Computed values

[DFT (PBE)] Mn₆SnBi in #187, under biaxial strain of -2% in the (11-20) plane: net magnetic moment = 1.25 μB/atom
[r²SCAN+rVV10] molybdenum(VI) oxide in #40: calculated band gap = 2.67 eV; vs measured: MoO3 (Pnma): band gap 2.9 eV
[PET-OMat-S (machine-learned potential)] ZrWGe2 in Immm: formation energy = -0.06 eV/atom
[PET-OMat-S+D3(BJ) (machine-learned potential)] GaAl4P5 in R3m (remark: without LO-TO splitting): highest zone-center phonon frequency = 481 cm-1
[DFT (PBEsol)] PbSi4C3Ge2 in I-4m2: volume = 15.6 Å³/atom
[DFT (LDA)] titanium in #191: density of states within about 0.2 eV of the Fermi level = 1.004 states/eV per atom, mean Fermi velocity = 2.339 10⁵ m/s
[HSEsol] Sr₂CaO₃ in #164: calculated smallest direct gap = 4.999 eV
[DFT (r2SCAN)] Pt₅InPb in #123: density of states within about 0.2 eV of the Fermi level = 0.425 states/eV per atom